First-principles data

Task: estimate the rev-vdW-DF2 result for the reaction TaNBr2* → TaNBr* + Br* on N-terminated ε-TaN(10-11).
Answer: TS Ta···Br distance (bond cleavage) 3.12 angstrom, ν‡ (magnitude of the imaginary frequency, fixed slab) 40 1/cm, Q_ads^TS (Bader, net) -0.48 e and ZPE(TS) − ZPE(reactant state) -0.01 eV